La-Co-Al compound LaCoAl₃ (Pnma, no. 62) by r2SCAN -> formation energy per atom -0.46 eV/atom
VTe4Br (C2/c) by r2SCAN+rVV10 -> average V Bader charge 1.10 e, average Te Bader charge -0.14 e, average Br Bader charge -0.55 e
La₁₀Ga₃Sb₃ (lanthanum gallium antimonide) (P6̄2m, no. 189) by r2SCAN -> volume per atom 32.8 Å³ per atom
CaLaGaAl (F-43m) by r2SCAN -> interband ε_2 at 0.5 eV 8.0, interband ε_2 at 0.75 eV 14, interband ε_2 at 1 eV 17, interband ε_2 at 1.25 eV 19, interband ε_2 at 1.5 eV 26, interband ε_2 at 2 eV 33
CaMn₂P₄O₁₄ (P1, no. 1) by HSE06 -> theoretical min. direct gap 2.97 eV
La-Ni-Cu compound La₃NiCu (C2/m, no. 12) by r2SCAN -> La 5d projected DOS at the Fermi level (states/eV per La atom) 1.10, La 4f projected DOS at the Fermi level (states/eV per La atom) 0.11, Ni 3d projected DOS at the Fermi level (states/eV per Ni atom) 0.31, Cu 3d projected DOS at the Fermi level (states/eV per Cu atom) 0.079
ThCo3 (R-3m) by r2SCAN -> n(Th 6d) per atom summed over filled states 3.2, E_F-referenced center of mass of the occupied Th 6d partial DOS -2.90 eV, n(Th 5f) per atom summed over filled states 0.7, E_F-referenced center of mass of the occupied Th 5f partial DOS -1.78 eV, n(Co 3d) per atom summed over filled states 7.8, E_F-referenced center of mass of the occupied Co 3d partial DOS -2.25 eV
K₂MgU₃O₁₁ (potassium magnesium uranium oxide) (R3̄c, no. 167) by r2SCAN -> average K Bader charge 0.87 e, average Mg Bader charge 1.78 e, average U Bader charge 3.01 e, average O Bader charge -1.14 e
C10H9BrCuNS (P-1) by r2SCAN+rVV10 -> shear modulus μ 4.6 GPa, Young's modulus 12.2 GPa, Poisson ratio (ν) 0.33, volumetric mass density 2.07 g/cm^3, bulk modulus 11.0 GPa, universal anisotropy factor A_U 4.8
Zr2GaN (P63/mmc) by r2SCAN -> unscreened Drude plasma energy 4.04 eV, lowest principal unscreened plasma frequency 3.79 eV, lowest plasmon excitation energy 15.38 eV, total solar absorptance of an opaque surface 44 %, VLT (10 nm film) 18 %, spectral extent of optical hyperbolicity 0.00 eV
Sr₂O₂H₂IBr (Cm, no. 8) by r2SCAN -> volume per atom 22.6 Å³ per atom
AsSF (P2₁/m, no. 11) by r2SCAN+rVV10 -> electron effective mass along [010] 0.27 mₑ, effective mass of electrons at an angle of 17° to [101] 0.92 mₑ, effective mass of electrons at an angle of 13° to [101̄] 2.1 mₑ